Calculated properties

Formula & Symmetry & Case & Functional & Result \\
\hline
TiTaMo6 & P4/mmm & +3% uniaxial deformation along [100], cell otherwise fixed & EAM (force field) & energy relative to the unstrained structure 15.83 meV atom⁻¹; uniaxial tensile stress (negative in compression) 10.33 GPa \\
ScZnInO4 & R3m & +3% equibiaxial strain in (0001), other strain components zero & DFT (PBEsol) & energy relative to the unstrained structure 25.25 meV atom⁻¹; average in-plane stress (tensile positive) 10.30 GPa \\